[r²SCAN+rVV10] Pbcn-phase Hf0.5Zr0.5O2 with Sr and Nb substituting 6.25% and 12.5% of the cations, respectively, stress-free, one quasi-random Hf13Zr13Nb4Sr2O64 cell (remark: not checked against measurements): energy relative to the polar o-phase (Pca2_1) = 43.9 meV per formula unit
[DFT (LDA)] orthorhombic antipolar Hf0.5Zr0.5O2 (space group No. 61, Pbca) containing gallium on 9.38% and vanadium on 9.38% of its cation sites, stress-free, one quasi-random Hf13Zr13Ga3V3O64 cell (remark: not checked against measurements): energy relative to the polar o-phase (Pca2_1) = 23.7 meV per formula unit